Computed values

clean GaAs(110), surface Ga atom (bonded to 3 As, and to O of the adsorbate; 0.5 Å below the adsorbate-free surface's top heavy atom) beside intact adsorbed acetic acid, surface coverage 0.74 nm⁻² by HSE06 ΔSCF on r2SCAN+rVV10 geometries (remark: its lab check passed, but had no case like this; its calibration, in a metal, may not carry over) → Ga 2p3/2 core ionization energy (relative to the vacuum level of the surface with no adsorbate, calibrated using one experimental peak) 1122.04 eV
gaseous Ni(NH3), name: amminenickel by PBE0-D3(BJ)//ωB97X-D3(BJ) (remark: a ground state's spin is unsure) → singlet–triplet splitting ΔEST (triplet minus singlet, no ZPE) 0.08 eV